Within PBEsol on r²SCAN geometries, gold diffusion via vacancies in Al3Ru2 (space group I4/mmm) (Ru-site substitutional–vacancy pair, vacancy also on the Ru site) (remark: not checked against measurements) is found to have an impurity–vacancy binding energy (positive if attractive) of 0.27 eV.

the reaction Al(CH3CH(CH2)CH3)3* → Al(CH3CH(CH2)CH3)2* + CH3CH(CH2)CH3* on Al/Ni-terminated NiAl(110) precovered with 2.4 Me-amd per nm² (1.64 nm² cell, Me-amd: N,N'-dimethylacetamidinate) was studied in harmonic transition-state theory on RPBE//rev-vdW-DF2 (remark: the layer rearranges into a higher form than its reference, and a lower one may exist; any barrier to entering the layer is left out; may be too fast, as any rise to the separated fragments isn't counted), where its decadic logarithm of the reactive sticking coefficient at 300 °C in the absence of blocking by the layer equals -48.8.